Computed values

Calculations on the aqueous cleavage of the Si-N bond of Si(NH2)2(OH)-NHSiH3 (a cluster model of silicon nitride) by water (helped by H3PO4) (3 further explicit waters, etchant at 1 mol/L, associative path) with LC-ωPBE-D3(BJ)/SMD//B3LYP-D4 (remark: this method missed its lab check; the change with temperature is unreliable; probably overstates the barrier, as another protonated group would leave first; ωB97M-V's Si-N barriers are far below those from measured etch rates) yield a log10 k (Eyring, per bond, k in s⁻¹, 80 °C, 1 M etchant) of 5.7 and a log10 k (Eyring, per bond, k in s⁻¹, 160 °C, 1 M etchant) of 7.1.
With LC-ωPBE-D3(BJ)/SMD//B3LYP-D4, we obtain for the aqueous oxidation of the Si-Si bond of SiF-Si at a corner of a ten-atom cage cut from silicon and capped with H, as on a (111) face (a cluster model of silicon) by H2O2 (3 further explicit waters, etchant at 1 mol/L, multistep oxidation) (remark: this method missed its lab check; the change with temperature is unreliable) a log10 k (Eyring, per bond, k in s⁻¹, 80 °C, 1 M etchant) of -4.4.
Calculations on the reaction in which solvent water hydrolyzes the Sn–N bond of a Sn(OH)3-NHSn(OH)3 cluster mimicking an oxidized tin nitride surface (3 extra explicit H2O, pure water, hydrolysis reaction) with ωB97M-V/C-PCM//B3LYP-D4 (remark: this method missed its lab check; the change with temperature is unreliable; the metal has fewer neighbors than in many solids, so may react far more easily than its film; the metal may hold too few waters; ωB97M-V's barriers on metals are below measured ones; forms with a further bridge, which can be much lower, were left out) yield a log10 of the per-bond transition state theory rate in s⁻¹ at 80 °C in pure H2O of 5.1 and a log10 of the per-bond transition state theory rate in s⁻¹ at 160 °C in pure H2O of 6.6.
With LC-ωPBE-D3(BJ)/SMD//B3LYP-D4, we obtain for the H3PO4-assisted aqueous reaction Si(NHSiH3)2(OH)-OSiH3 + H2O (Si–O cleavage, Si oxynitride cluster model) (explicit solvation by 3 further H2O, 1 mol dm⁻³ etchant, by an associative mechanism) (remark: this method missed its lab check; the change with temperature is unreliable) a log10 k (Eyring, per bond, k in s⁻¹, 80 °C, 1 M etchant) of 1.4 and a log10 k (Eyring, per bond, k in s⁻¹, 160 °C, 1 M etchant) of 1.5.
Calculations on the aqueous cleavage of the Si-N bond of Si(OH)3-N(SiH3)2 (a cluster model of silicon nitride) by OH⁻ with N(CH3)4⁺ (3 further explicit waters, etchant at 1 mol/L, its parts already together, associative path) with ωB97M-V/C-PCM//B3LYP-D4 (remark: this method missed its lab check; the change with temperature is unreliable; ωB97M-V's Si-N barriers are far below those from measured etch rates) yield a base-10 logarithm of the per-bond Eyring rate in s⁻¹ at 80 °C and a pre-associated etchant concentration of 1 mol L⁻¹ of 1.4.
Calculations on the aqueous cleavage of the Si-C bond of Si(OH)3-CH3 (a cluster model of a low-k organosilicate) by H3PO4 (3 further explicit waters, etchant at 1 mol/L, dissociative path) with r2SCAN-D4/SMD//B3LYP-D4 (remark: this method missed its lab check; the change with temperature is unreliable) yield a log10 k (Eyring, per bond, k in s⁻¹, 80 °C, 1 M etchant) of -10.8 and a log10 k (Eyring, per bond, k in s⁻¹, 160 °C, 1 M etchant) of -8.4.
Calculations on the H3PO4-assisted aqueous reaction Si(NH2)2(OH)-OSiH3 + H2O (Si–O cleavage, Si oxynitride cluster model) (explicit solvation by 3 further H2O, 1 mol dm⁻³ etchant, by an associative mechanism) with r2SCAN-D4/SMD//B3LYP-D4 (remark: this method missed its lab check; the change with temperature is unreliable; probably overstates the barrier, as another protonated group would leave first) yield a log10 k (Eyring, per bond, k in s⁻¹, 80 °C, 1 M etchant) of 5.1 and a log10 k (Eyring, per bond, k in s⁻¹, 160 °C, 1 M etchant) of 6.4.
Calculations on H3PO4-mediated hydrolytic Si-O cleavage of Si(OH)3-OB(OH)2 (a cluster representing borosilicate glass) in water (explicit solvation by 3 further H2O, 1 mol dm⁻³ etchant, by an associative mechanism) with ωB97M-V/C-PCM//B3LYP-D4 (remark: this method missed its lab check; the change with temperature is unreliable) yield a log10 k (Eyring, per bond, k in s⁻¹, 80 °C, 1 M etchant) of 0.1 and a log10 k (Eyring, per bond, k in s⁻¹, 160 °C, 1 M etchant) of 0.2.
Calculations on the aqueous cleavage of the Si-O bond of Si(CH2Cl)(OH)2-OSiH3 (a cluster model of a low-k film or a silane's monolayer) by F⁻ (3 further explicit waters, etchant at 1 mol/L, associative path) with DLPNO-CCSD(T)/CBS//B3LYP-D4 plus ωB97M-V/SMD solvation (remark: this method missed its lab check; the change with temperature is unreliable) yield a log10 k (Eyring, per bond, k in s⁻¹, 80 °C, 1 M etchant) of 1.5.
Calculations on hydrolytic scission by liquid water of the silicon–nitrogen bond in SiH(NH2)2-NHSiH3 (a cluster representing hydrogen-rich nitride or polysilazane) (3 additional explicit water molecules, pure water, associative mechanism) with PBE0-D3(BJ)/SMD//B3LYP-D4 (remark: this method missed its lab check; the change with temperature is unreliable; ωB97M-V's Si-N barriers are far below those from measured etch rates) yield a log10 of the per-bond transition state theory rate in s⁻¹ at 80 °C in pure H2O of 1.6 and a log10 of the per-bond transition state theory rate in s⁻¹ at 160 °C in pure H2O of 2.2.
With r2SCAN-D4/SMD//B3LYP-D4, we obtain for Ge–O scission by HF(aq) + H3O⁺(aq) in the Ge(OH)3-OSiH3 cluster representing the oxide of SiGe (3 extra explicit H2O, [preassociated etchant] = 1 M, associative mechanism) (remark: this method missed its lab check; the change with temperature is unreliable) a base-10 logarithm of the per-bond Eyring rate in s⁻¹ at 80 °C and a pre-associated etchant concentration of 1 mol L⁻¹ of 6.1.
With r2SCAN-D4/SMD//B3LYP-D4, we obtain for the aqueous cleavage of the Si-O bond of Si((CH2)3NH2)(OH)2-OSiH3 (a cluster model of a low-k film or a silane's monolayer) by HF with H3O⁺ (3 further explicit waters, etchant at 1 mol/L, its parts already together, associative path) (remark: this method missed its lab check; the change with temperature is unreliable) a base-10 logarithm of the per-bond Eyring rate in s⁻¹ at 80 °C and a pre-associated etchant concentration of 1 mol L⁻¹ of 6.2.
With r2SCAN-D4/SMD//B3LYP-D4, we obtain for the aqueous oxidation of the Ge-Si bond of GeH2(SiH3)-SiH3 (a cluster model of SiGe) by HO2⁻ (no further explicit waters, etchant at 1 mol/L, multistep oxidation) (remark: this method missed its lab check; the change with temperature is unreliable; with so few waters the separated reactants lie too high, so the etchant seems too reactive; ωB97M-V's barriers for Ge and SiGe are far above those from measured etch rates) a log10 k (Eyring, per bond, k in s⁻¹, 80 °C, 1 M etchant) of 8.1.
Calculations on aqueous-phase splitting by the OH⁻ ion of the Al–N linkage in the [Al(OH)3–NH2]⁻ cluster representing AlN at high pH (3 additional explicit water molecules, 1 M etchant, hydrolysis) with PBE0-D3(BJ)/SMD//B3LYP-D4 (remark: this method missed its lab check; the change with temperature is unreliable; continuum solvation is poor at so high a charge; the metal has fewer neighbors than in many solids, so may react far more easily than its film; the metal may hold too few waters; ωB97M-V's barriers on metals are below measured ones) yield a log10 k (Eyring, per bond, k in s⁻¹, 80 °C, 1 M etchant) of 11.0.
With r2SCAN-D4/SMD//B3LYP-D4, we obtain for the aqueous cleavage of the Si-O bond of Si(OSiH3)2(OH)-OSiH3 (a cluster model of SiO2) by two HF (3 further explicit waters, etchant at 1 mol/L, its parts already together, associative path) (remark: this method missed its lab check; the change with temperature is unreliable) a base-10 logarithm of the per-bond Eyring rate in s⁻¹ at 80 °C and a pre-associated etchant concentration of 1 mol L⁻¹ of 2.5.
Calculations on the aqueous cleavage of the Si-O bond of Si(OH)2(O⁻)-OSiH3 (a cluster model of SiO2 in an alkali) by water (helped by H3PO4) (explicit solvation by 3 further H2O, 1 mol dm⁻³ etchant, by an associative mechanism) with ωB97M-V/C-PCM//B3LYP-D4 (remark: this method missed its lab check; the change with temperature is unreliable) yield a log10 k (Eyring, per bond, k in s⁻¹, 80 °C, 1 M etchant) of 3.9 and a log10 k (Eyring, per bond, k in s⁻¹, 160 °C, 1 M etchant) of 5.5.
With r2SCAN-D4/SMD//B3LYP-D4, we obtain for the aqueous cleavage of the Si-F bond of Si(OSiH3)3-F (a cluster model of fluorinated SiO2) by acid hydrolysis with H3O⁺ (explicit solvation by 3 further H2O, 1 mol dm⁻³ etchant, by an associative mechanism) (remark: this method missed its lab check; the change with temperature is unreliable; probably too high, as the hydronium must stay beside the bond) a log10 k (Eyring, per bond, k in s⁻¹, 80 °C, 1 M etchant) of -4.2 and a log10 k (Eyring, per bond, k in s⁻¹, 160 °C, 1 M etchant) of -3.0.
Calculations on the Si-N bond-breaking reaction in wet etching of silicon nitride by aqueous F⁻ (cluster model Si(NHSiH3)(NH2)2-NH2) (explicit solvation by 3 further H2O, 1 mol dm⁻³ etchant, by an associative mechanism) with PBE0-D3(BJ)/SMD//B3LYP-D4 (remark: this method missed its lab check; the change with temperature is unreliable; ωB97M-V's Si-N barriers are far below those from measured etch rates) yield a log10 k (Eyring, per bond, k in s⁻¹, 80 °C, 1 M etchant) of 0.6.
With PBE0-D3(BJ)/SMD//B3LYP-D4, we obtain for the aqueous cleavage of the Si-C bond of Si(OH)3-CH2SiH3 (a cluster model of SiC or SiCO) by HF2⁻ (2 further explicit waters, etchant at 1 mol/L, associative path) (remark: this method missed its lab check; the change with temperature is unreliable) a log10 k (Eyring, per bond, k in s⁻¹, 80 °C, 1 M etchant) of -10.1.
With LC-ωPBE-D3(BJ)/SMD//B3LYP-D4, we obtain for the reaction of H3PO4 with Si(OSiH3)(OH)2–OSiH3 (model compound for SiO2) that cleaves the Si–O linkage in aqueous solution (explicit solvation by 3 further H2O, 1 mol dm⁻³ etchant, by an associative mechanism) (remark: this method missed its lab check; the change with temperature is unreliable) a log10 k (Eyring, per bond, k in s⁻¹, 80 °C, 1 M etchant) of 1.4 and a log10 k (Eyring, per bond, k in s⁻¹, 160 °C, 1 M etchant) of 1.3.
With ωB97M-V/C-PCM//B3LYP-D4, we obtain for aqueous-phase B–O bond scission by HF2⁻ in the borosilicate glass model cluster [B(OH)F2-OSiH3]⁻ (3 extra explicit H2O, [etchant] = 1 M, dissociative mechanism) (remark: this method missed its lab check; the change with temperature is unreliable; continuum solvation is poor at so high a charge; rough, as its top isn't a saddle) a log10 k (Eyring, per bond, k in s⁻¹, 80 °C, 1 M etchant) of -2.5.
Calculations on the aqueous oxidation of the Si-B bond of SiH2(OH)-BH3⁻ (a cluster model of boron-doped silicon) by peracetic acid (3 further explicit waters, etchant at 1 mol/L, one-step oxidation) with PBE0-D3(BJ)/SMD//B3LYP-D4 (remark: this method missed its lab check; the change with temperature is unreliable) yield a log10 k (Eyring, per bond, k in s⁻¹, 80 °C, 1 M etchant) of -1.8.
Calculations on the reaction of HF with GeH3–SnH3 (model compound for GeSn) that cleaves the Ge–Sn linkage in aqueous solution (reactants plus 3 explicit H2O, etchant conc. 1 M, direct non-adduct route) with ωB97M-V/C-PCM//B3LYP-D4 (remark: this method missed its lab check; the change with temperature is unreliable) yield a log10 k (Eyring, per bond, k in s⁻¹, 80 °C, 1 M etchant) of -11.2.
With LC-ωPBE-D3(BJ)/SMD//B3LYP-D4, we obtain for silicon–chlorine bond scission in SiCl2(OH)-Cl on reaction with OH⁻ under aqueous conditions (explicit solvation by 3 further H2O, 1 mol dm⁻³ etchant, by an associative mechanism) (remark: this method missed its lab check; the change with temperature is unreliable) a log10 k (Eyring, per bond, k in s⁻¹, 80 °C, 1 M etchant) of 1.6.